Computed values

diamond(100)-(2×1), with one F on each dimer atom, etch step (*C)2(*CF)CF + F(g) → (*C)2CF2 + *CF• (F• breaking the C-C dimer bond), 1.01 nm² cell by r2SCAN+rVV10 => carbon-fluorine distance in the transition-state geometry, for the bond that forms 1.91 Å, C–C distance at the saddle point, bond broken by the reaction 2.11 Å, lower bound on ν‡, the imaginary frequency at the saddle point 269 cm^-1